formula  symmetry  system  method  remark  result
amorphous SiO2 with one OH group per six Si atoms (Si36O75H6 model)  -  reaction Si-O + NH3 → Si-NH2 + H-O of one molecule with one Si-O bond, for one representative 1.62 Å Si–O bond, attacked Si coordinated by 4 O, leaving O by 2 Si, Si–O–Si angle 137°  r2SCAN+rVV10  this method missed its lab check on reaction energies; the glass is a bond-switching model  ΔrG at 25 °C and gas partial pressures of 1 bar each 1.23 eV; ΔrG at 400 °C and gas partial pressures of 1 bar each 1.83 eV; ΔrG at 900 °C and gas partial pressures of 1 bar each 2.58 eV
HfZrO4  #7  vacancy on the O sublattice (V_O), O site, 2 Hf + 2 Zr neighbours at a mean 2.19 Å, net moment 1 μB at charge +1 and 0 μB at charge 0, metastable form at charge +1  HSE06 hybrid DFT  such energies were too low in their lab check  Eem^vert (e⁻ capture, initial q = +1) 0.84 eV; Franck-Condon photoionization energy for electron release from charge 0 2.77 eV
W(110) (clean surface)  -  reaction MeSO3H → CH3O3S* + H* (by C-H scission; MeSO3H = methanesulfonic acid), at a gas pressure of 10 Pa, in a 1.13 nm² simulation cell  transition-state theory on r2SCAN+rVV10  this method missed its lab check on sticking probabilities; a lower path may exist; a lower, reacted state exists; assumes that the H is carried off; with estimated vibrations  log10 of the net turnover frequency in s⁻¹ at 150 °C, neglecting competing reactions 4.4; log10 of the net turnover frequency in s⁻¹ at 250 °C, neglecting competing reactions 4.3; log10 of the net turnover frequency in s⁻¹ at 350 °C, neglecting competing reactions 4.1; log10 of the net turnover frequency in s⁻¹ at 450 °C, neglecting competing reactions 3.7
gaseous Al(allyl)2⁻  -  singlet, anion of: bis(allyl)aluminium  ωB97X-D3(BJ)  -  zero-point vibrational energy 3.772 eV